DFT (LDA) predicts that a neutral vacancy on the Ge sublattice (V_Ge) (site 2 of 5) in Ge5Si7 [Cm, monoclinic] (36-atom host supercell, Ge-rich regime) (remark: doubtful: it includes the strain energy of another functional's geometry) has a defect formation enthalpy ΔH_f of 3.99 eV.